Simulation summary

Bi2CdO6 (P321) by DFT-r2SCAN => me* 0.17 m₀
CaAgZnF6 (P4_2nm) by DFT-r2SCAN => main component Vzz of the EFG tensor at Zn -3.70 ×10²¹ V/m², asymmetry parameter of the electric field gradient at Zn 0.73, absolute value of eQV_zz/h at the zinc nucleus 10.9 MHz, highest nuclear quadrupole resonance frequency of zinc 3.02 MHz
Mg2MnNbN4 (P2/m) by DFT-r2SCAN => net spin moment 0.46 μB per atom
Te2Se (Pnnm) by r²SCAN+rVV10 => main component Vzz of the EFG tensor at Te 41.0 ×10²¹ V/m², asymmetry parameter of the electric field gradient at Te 0.09, main component Vzz of the EFG tensor at Se -62.4 ×10²¹ V/m², asymmetry parameter of the electric field gradient at Se 0.07
Li2BeCl4 (I-42m) by DFT-r2SCAN => average net Bader charge per Li atom 0.90 e, average net Bader charge per Be atom 1.72 e, average net Bader charge per Cl atom -0.88 e
RhF3 (C2/c) by r²SCAN shifted to the HSE06 gap => calculated excess of the optical onset over the energy gap 0.10 eV, lowest photon energy with direct absorption coefficient α_dir ≥ 10 μm⁻¹ 2.54 eV, direct absorption coefficient at 589 nm 0.00 per μm, maximum theoretical PV efficiency for a 0.5-micrometer-thick absorber (direct absorption only) 12.6 %
Rb2LiNd(BO3)2 (Pbcm) by DFT-r2SCAN => average net Bader charge per Rb atom 0.87 e, average net Bader charge per Li atom 0.89 e, average net Bader charge per Nd atom 2.24 e, average net Bader charge per B atom 2.38 e, average net Bader charge per O atom -1.60 e
Sr2CaWN4 (Pmn2_1) by DFT-HSE06 => calculated smallest direct gap 3.28 eV, calculated electronic band gap Eg with SOC included 3.12 eV, calculated direct band gap with SOC 3.28 eV